DFT results

| Formula | Symmetry | Theory | Magnetic moment per atom [μB per atom] |
|---|---|---|---|
| TaNbO$_{2}$N$_{2}$ | C2/m, No. 12 | r²SCAN | 0.0 |